compound & symmetry & functional & result \\
\hline
Hf6Pd7Al16 & Fm-3m & r²SCAN & number of 5d electrons per hafnium atom in filled states 3.1; Hf 5d-band center vs. EF (occupied states) -1.95 eV; number of 4d electrons per palladium atom in filled states 9.3; Pd 4d-band center vs. EF (occupied states) -4.61 eV; number of 3p electrons per aluminum atom in filled states 2.3; Al 3p-band center vs. EF (occupied states) -3.95 eV \\
ScTlPo2 & R-3m & r2SCAN+rVV10 & number of 3d electrons per scandium atom in filled states 1.7; Sc 3d-band center vs. EF (occupied states) -2.81 eV; number of 6s electrons per thallium atom in filled states 1.9; Tl 6s-band center vs. EF (occupied states) -6.16 eV; number of 6p electrons per thallium atom in filled states 1.1; Tl 6p-band center vs. EF (occupied states) -5.08 eV \\
Tl4V2O7 & P-3m1 & r²SCAN & number of 2p electrons per oxygen atom in filled states 4.8; centre of gravity of the occupied O 2p states with respect to the top of the valence band -2.59 eV \\
AlPS4 & P-1 & r2SCAN+rVV10 & number of 3p electrons per aluminum atom in filled states 1.7; number of 3p electrons per phosphorus atom in filled states 2.8; number of 3p electrons per sulfur atom in filled states 4.5; centre of gravity of the occupied S 3p states with respect to the top of the valence band -2.59 eV \\
Ti8Si & I4/mmm & r²SCAN & number of 3d electrons per titanium atom in filled states 3.0; Ti 3d-band center vs. EF (occupied states) -1.27 eV; number of 3p electrons per silicon atom in filled states 3.3; Si 3p-band center vs. EF (occupied states) -3.31 eV \\
Ag2MnCl6 & P21/c & r2SCAN+U & number of 4d electrons per silver atom in filled states 9.7; Ag 4d-band center vs. EF (occupied states) -2.78 eV; number of 3d electrons per manganese atom in filled states 5.1; Mn 3d-band center vs. EF (occupied states) -4.34 eV; number of 3p electrons per chlorine atom in filled states 5.5; Cl 3p-band center vs. EF (occupied states) -2.84 eV \\
Cs2NaLi3Sb2 & Pm & r2SCAN+rVV10 & number of 5p electrons per cesium atom in filled states 6.0; centre of gravity of the occupied Cs 5p states with respect to the top of the valence band -9.73 eV; number of 5s electrons per antimony atom in filled states 1.7; centre of gravity of the occupied Sb 5s states with respect to the top of the valence band -7.89 eV; number of 5p electrons per antimony atom in filled states 4.8; centre of gravity of the occupied Sb 5p states with respect to the top of the valence band -1.03 eV \\
CsPbPO4 & Pnma & r²SCAN & number of 5p electrons per cesium atom in filled states 5.9; centre of gravity of the occupied Cs 5p states with respect to the top of the valence band -6.44 eV; number of 6s electrons per lead atom in filled states 1.8; centre of gravity of the occupied Pb 6s states with respect to the top of the valence band -5.10 eV; number of 6p electrons per lead atom in filled states 0.9; centre of gravity of the occupied Pb 6p states with respect to the top of the valence band -2.93 eV \\
TaRhGa & P-62m & r²SCAN & number of 4p electrons per gallium atom in filled states 2.4; Ga 4p-band center vs. EF (occupied states) -3.80 eV \\
Cs2PoOF4 & Cmcm & r²SCAN & number of 5p electrons per cesium atom in filled states 6.0; centre of gravity of the occupied Cs 5p states with respect to the top of the valence band -5.82 eV; number of 6p electrons per polonium atom in filled states 1.7; centre of gravity of the occupied Po 6p states with respect to the top of the valence band -3.43 eV; number of 2p electrons per oxygen atom in filled states 5.0; centre of gravity of the occupied O 2p states with respect to the top of the valence band -0.48 eV \\
CaIrZnGa & Amm2 & r²SCAN & number of 5d electrons per iridium atom in filled states 8.5; Ir 5d-band center vs. EF (occupied states) -2.50 eV; number of 3d electrons per zinc atom in filled states 10; Zn 3d-band center vs. EF (occupied states) -7.23 eV; number of 4s electrons per gallium atom in filled states 1.4; Ga 4s-band center vs. EF (occupied states) -6.59 eV \\
Mn2Rh5SnB2 & P4/mbm & r²SCAN & number of 5p electrons per tin atom in filled states 2.7; Sn 5p-band center vs. EF (occupied states) -4.47 eV; number of 2p electrons per boron atom in filled states 2.4; B 2p-band center vs. EF (occupied states) -4.89 eV \\
C21H30AuF6Sb & R3 & r2SCAN+rVV10 & number of 5p electrons per antimony atom in filled states 0.8; centre of gravity of the occupied Sb 5p states with respect to the top of the valence band -6.18 eV; number of 1s electrons per hydrogen atom in filled states 0.7; centre of gravity of the occupied H 1s states with respect to the top of the valence band -4.58 eV; number of 2p electrons per fluorine atom in filled states 5.6; centre of gravity of the occupied F 2p states with respect to the top of the valence band -4.09 eV \\
Y2InAlC & P4/mmm & r²SCAN & number of 4d electrons per yttrium atom in filled states 2.0; Y 4d-band center vs. EF (occupied states) -2.50 eV; number of 5s electrons per indium atom in filled states 1.1; In 5s-band center vs. EF (occupied states) -5.81 eV; number of 5p electrons per indium atom in filled states 2.4; In 5p-band center vs. EF (occupied states) -1.79 eV \\
Mg4Cu2In5 & P2/m & r²SCAN & number of 3d electrons per copper atom in filled states 9.8; Cu 3d-band center vs. EF (occupied states) -3.38 eV; number of 5s electrons per indium atom in filled states 1.4; In 5s-band center vs. EF (occupied states) -5.40 eV; number of 5p electrons per indium atom in filled states 2.5; In 5p-band center vs. EF (occupied states) -3.13 eV \\
Sm3TaO7 & C2221 & r²SCAN & number of 5d electrons per samarium atom in filled states 1.2; centre of gravity of the occupied Sm 5d states with respect to the top of the valence band -2.38 eV; number of 5d electrons per tantalum atom in filled states 2.3; centre of gravity of the occupied Ta 5d states with respect to the top of the valence band -3.84 eV; number of 2p electrons per oxygen atom in filled states 4.9; centre of gravity of the occupied O 2p states with respect to the top of the valence band -2.00 eV \\
C10H8Cu3I3N2S & P-1 & r2SCAN+rVV10 & number of 2p electrons per carbon atom in filled states 2.5; centre of gravity of the occupied C 2p states with respect to the top of the valence band -6.47 eV; number of 3p electrons per sulfur atom in filled states 4.4; centre of gravity of the occupied S 3p states with respect to the top of the valence band -4.38 eV; number of 5p electrons per iodine atom in filled states 5.5; centre of gravity of the occupied I 5p states with respect to the top of the valence band -2.69 eV \\
Er2Mn3Si5 & P4/mnc & r²SCAN & number of 5d electrons per erbium atom in filled states 2.5; Er 5d-band center vs. EF (occupied states) -3.21 eV; number of 3d electrons per manganese atom in filled states 5.9; Mn 3d-band center vs. EF (occupied states) -2.39 eV; number of 3p electrons per silicon atom in filled states 2.9; Si 3p-band center vs. EF (occupied states) -4.04 eV \\
Ce9Ni26P12 & P-6m2 & r²SCAN & number of 3p electrons per phosphorus atom in filled states 3.7; P 3p-band center vs. EF (occupied states) -4.65 eV \\
K2CaZnBi2 & Ibam & r2SCAN+rVV10 & number of 6p electrons per bismuth atom in filled states 4.7; centre of gravity of the occupied Bi 6p states with respect to the top of the valence band -1.13 eV \\
Bi2Cu2InO4Se2 & I4/mmm & r2SCAN+rVV10 & number of 6s electrons per bismuth atom in filled states 1.7; Bi 6s-band center vs. EF (occupied states) -9.63 eV; number of 6p electrons per bismuth atom in filled states 1.5; Bi 6p-band center vs. EF (occupied states) -4.65 eV; number of 3d electrons per copper atom in filled states 9.7; Cu 3d-band center vs. EF (occupied states) -2.51 eV \\
SmRu3B2 & P6/mmm & r²SCAN & number of 5d electrons per samarium atom in filled states 2.1; Sm 5d-band center vs. EF (occupied states) -2.41 eV; number of 4d electrons per ruthenium atom in filled states 7.2; Ru 4d-band center vs. EF (occupied states) -2.55 eV; number of 2p electrons per boron atom in filled states 2.3; B 2p-band center vs. EF (occupied states) -3.78 eV \\
V4MnRh5 & P4/mmm & r²SCAN & number of 3d electrons per vanadium atom in filled states 3.8; V 3d-band center vs. EF (occupied states) -2.22 eV; number of 3d electrons per manganese atom in filled states 5.5; Mn 3d-band center vs. EF (occupied states) -3.11 eV; number of 4d electrons per rhodium atom in filled states 8.3; Rh 4d-band center vs. EF (occupied states) -3.20 eV \\
Ta9Te8 & P1 & r²SCAN & number of 5d electrons per tantalum atom in filled states 4.1; Ta 5d-band center vs. EF (occupied states) -2.50 eV; number of 5s electrons per tellurium atom in filled states 1.7; Te 5s-band center vs. EF (occupied states) -12.40 eV; number of 5p electrons per tellurium atom in filled states 4.2; Te 5p-band center vs. EF (occupied states) -4.11 eV \\